Ta4NiGa in P4/mcc by r²SCAN → real part of the relative permittivity at 633 nm 6.5, imaginary dielectric function ε2(633 nm) 29
orthorhombic BaIn in No. 63 by r²SCAN → elastic constant C44 18.7 GPa, elastic constant C55 22.4 GPa, elastic constant C66 11.5 GPa
rhombohedral RaAl2Sb2O7 in No. 155 by r²SCAN → minimum aluminum–oxygen bond distance d_min 1.71 Å, minimum antimony–oxygen bond distance d_min 1.95 Å, minimum radium–oxygen bond distance d_min 2.88 Å
rhombohedral MgHgSe2 in No. 160 by r2SCAN+rVV10 → conduction-band effective mass 0.09 mₑ
rhombohedral K2YInCl6 in No. 146 by r2SCAN+rVV10 shifted to the HSE06 gap → optical absorption edge at 1 μm⁻¹ (direct transitions only) 4.51 eV, calculated absorption threshold measured from the band-gap energy 0.03 eV, optical absorption edge at 10 μm⁻¹ (direct transitions only) 4.60 eV, direct absorption coefficient at 589 nm 0.00 per μm, theoretical maximum power conversion efficiency of a 0.5 μm thick solar cell from direct absorption 0.0 %
trigonal Ag2CrS2F in No. 164 by r²SCAN → elastic constant C11 134 GPa, elastic constant C12 63.0 GPa, elastic constant C13 71.1 GPa, elastic constant C33 93.9 GPa, elastic constant C44 5.9 GPa, elastic constant C14 4.4 GPa
orthorhombic TaNb in No. 65 by r²SCAN → Im ε_inter at ħω = 3 eV 19, Im ε_inter at ħω = 5 eV 20
orthorhombic Hf2ZnN in No. 63 by r²SCAN → heat of formation -1.1 eV atom⁻¹